Calculated properties

Compound	System	Theory	Remark	Ge 3d5/2 binding energy (referenced to the vacuum level of the adsorbate-free surface, calibrated to one measured line) [eV]	Ge 3d5/2 CLS relative to the substrate component [eV]
Ge(100)-p(2×2) (clean, buckled dimers)	surface Ge atom (bonded to 3 Ge, and to Cl of the adsorbate; 0.5 Å below the adsorbate-free surface's top heavy atom; one of 2 alike) beside reacted Cl2 (split into 2 × Cl (on Ge)), coverage 0.78 per nm²	PBEsol ΔSCF on r2SCAN+rVV10 geometries	a 3p hole stands in for the 3d one; other products may be lower	34.22	0.40